{"formula": "anatase TiO2", "sg": "I41/amd", "case": "Cu on Ti's site, charge -1, spin 1, about D2d symmetry, nucleus: Ti with 6 O at 1.90 to 2.01 Å, 3.01 Å from the atom with the most spin, mean of 4 alike", "xc": "DD-PBE0 on HSE06 geometries", "remark": "not checked against measurements", "quadrupole coupling eQVzz/h of ⁴⁷Ti [MHz]": -6.78}